First-principles data

When PtBeSi in Pnma is calculated with r²SCAN, the unscreened plasma energy of the conduction electrons is 2.94 eV, the minimum principal-axis bare plasma energy ħω_p,min is 2.33 eV, the lowest volume plasmon energy E_p is 20.78 eV, the percentage of solar radiation absorbed by an opaque slab is 52 %, the fraction of daylight transmitted by a 10-nm-thick film is 22 % and the spectral width of the hyperbolic regime is 0.03 eV. When Y2IrPtGa4 in Amm2 is calculated with r²SCAN, the unscreened plasma energy of the conduction electrons is 4.36 eV, the minimum principal-axis bare plasma energy ħω_p,min is 3.74 eV, the lowest volume plasmon energy E_p is 14.56 eV, the percentage of solar radiation absorbed by an opaque slab is 45 %, the fraction of daylight transmitted by a 10-nm-thick film is 26 % and the spectral width of the hyperbolic regime is 0.00 eV. When tetragonal TaNiRhCu in #119 is calculated with r²SCAN, the unscreened plasma energy of the conduction electrons is 4.78 eV, the minimum principal-axis bare plasma energy ħω_p,min is 4.12 eV, the lowest volume plasmon energy E_p is 10.93 eV, the percentage of solar radiation absorbed by an opaque slab is 44 %, the fraction of daylight transmitted by a 10-nm-thick film is 16 % and the spectral width of the hyperbolic regime is 0.03 eV. We ran r²SCAN on rhombohedral NiIrTe6 in #148 and found that its unscreened plasma energy of the conduction electrons is 3.75 eV, its minimum principal-axis bare plasma energy ħω_p,min is 3.31 eV, its lowest volume plasmon energy E_p is 18.20 eV, its −ε_1/ε_2 at 633 nm is 0.35, its percentage of solar radiation absorbed by an opaque slab is 35 % and its fraction of daylight transmitted by a 10-nm-thick film is 19 %.